1. monoclinic HfO2, C(O)–Sn(Hf) complex, O site with 3 Hf ligands, mean bond length 2.08 Å, net spin moment 2 μB when the charge is 0 and 1 μB when it is -1, metastable geometry at charge -1: HISS (remark: one charge is never the lowest (negative U); the spin is unsure; such barriers missed their lab check, and real ones can be far lower) classical barrier to electron trapping by the defect in charge state 0, from configuration-coordinate curves 0.55 eV, electron capture barrier from Marcus theory (initial charge state 0) 0.57 eV
2. AlN, Mg(Al)–V(Al) complex, net magnetization 2 μB (q = -2), 1 μB (q = -3): DFT-r2SCAN (remark: the pair isn't bound at some charges; from an extrapolated curve; such barriers missed their lab check, and real ones can be far lower) classical barrier to electron trapping by the defect in charge state -2, from configuration-coordinate curves 1.46 eV
3. ZnO, P(O), net magnetization 1 μB (q = +2), 0 μB (q = +1): DFT-r2SCAN (remark: one charge is never the lowest (negative U); the spin is unsure; such barriers missed their lab check, and real ones can be far lower) classical barrier to electron trapping by the defect in charge state +2, from configuration-coordinate curves 0.02 eV, electron capture barrier from Marcus theory (initial charge state +2) 0.02 eV, classical hole-capture energy barrier from the crossing of the configuration-coordinate curves, initial charge +1 0.07 eV, Marcus barrier for hole capture in charge state +1 0.06 eV
4. MgO, Cr(Mg), net magnetization 3 μB (q = +1), 4 μB (q = 0): DFT-r2SCAN (remark: from an extrapolated curve; such barriers missed their lab check, and real ones can be far lower) classical barrier to electron trapping by the defect in charge state +1, from configuration-coordinate curves 0.00 eV
5. HfSiO4 [I41/amd], Zn on Hf's site, net spin 2 μB at charge +2 and 1 μB at charge +1: HISS (remark: the same atoms are lower as another defect; such barriers missed their lab check, and real ones can be far lower) classical hole-capture energy barrier from the crossing of the configuration-coordinate curves, initial charge +1 0.12 eV
6. beta-Ga2O3 [C2/m], Br(O), 3-fold Ga-coordinated O site, mean distance 1.91 Å, total magnetic moment 1 μB for q = +2 and 0 μB for q = +1: DFT-HSE06 (remark: one charge is never the lowest (negative U); the host also self-traps holes; such barriers missed their lab check, and real ones can be far lower) classical hole-capture energy barrier from the crossing of the configuration-coordinate curves, initial charge +1 0.18 eV
7. 4H-SiC, Al(Si)–H(i) complex, at the k site of Si, total magnetic moment 1 μ_B for q = -1 and 0 μ_B for q = -2: DFT-r2SCAN (remark: one charge is never the lowest (negative U); the pair isn't bound at some charges; from an extrapolated curve; such barriers missed their lab check, and real ones can be far lower) classical hole-capture energy barrier from the crossing of the configuration-coordinate curves, initial charge -2 0.27 eV
8. rhombohedral perovskite LaAlO3, Co(Al), net spin moment: 0 μB for charge 0, 1 μB for charge -1, metastable defect configuration for charge -1: DD-r2SCAN (remark: a lower electronic state was found; a real capture probably passes through an excited state; from an extrapolated curve; such barriers missed their lab check, and real ones can be far lower) classical barrier to electron trapping by the defect in charge state 0, from configuration-coordinate curves 0.30 eV